DFT results

Formula & Symmetry & Functional & Result \\
\hline
Y5Pd2Bi & I4/mcm & r2SCAN & interband ε2 (3 eV) 9.3; interband ε2 (5 eV) 7.8 \\
C$_{20}$H$_{17}$N$_3$O$_3$ & P1 & r²SCAN+rVV10 & shear modulus 4.3 GPa; Young's modulus 11.6 GPa; Poisson ratio 0.36; density 1.43 g/cm³; hydrostatic bulk modulus 11.9 GPa; universal anisotropy index 3.2 \\
CeNdS3 & Pnma & r2SCAN & other spins edge below the valence band top 1.04 eV; other spins edge above the conduction band bottom 0.08 eV \\
Cr4Si2O7Br2 & Pc & r²SCAN+U & nearest neighbours (Si–O) 1.61 Å; nearest neighbours (Cr–O) 1.96 Å; nearest neighbours (Cr–Br) 2.54 Å \\
TaTi$_3$ & Pmm2 & r2SCAN & permittivity at 633 nm (ε1) 0.45; permittivity at 633 nm (ε2) 27 \\
SrFePoO6 & C2 & r²SCAN+U shifted to the HSE06 gap & calculated onset above band gap 0.10 eV; onset of direct absorption at 10 per μm 2.31 eV; direct absorption at 589 nm 4.3 per μm; efficiency of an ideal solar cell 0.5 μm thick by direct absorption 16.9 % \\
NiCu4Zn3 & C2/m & r2SCAN & mean Bader charge (Ni) -0.16 e; mean Bader charge (Cu) -0.07 e; mean Bader charge (Zn) 0.15 e \\
GaIr$_2$Li$_6$ & R$\bar{3}$m & r2SCAN & width of hyperbolic range 0.23 eV; mean interband ε2 from 800 to 2500 nm 17 \\
RhRuSrB$_2$ & I$\bar{4}$m2 & r2SCAN & calculated band gap 0.00 eV \\
Au6GaBi & P4/mmm & r2SCAN & width of hyperbolic range 0.00 eV; mean interband ε2 from 800 to 2500 nm 56 \\
RhFeHf$_2$ & Fm$\bar{3}$m & r2SCAN & mean Bader charge (Hf) 1.46 e; mean Bader charge (Fe) -0.99 e; mean Bader charge (Rh) -1.92 e \\
Ga$_3$Gd$_5$ & P4/ncc & r2SCAN & energy of formation -0.55 eV per atom \\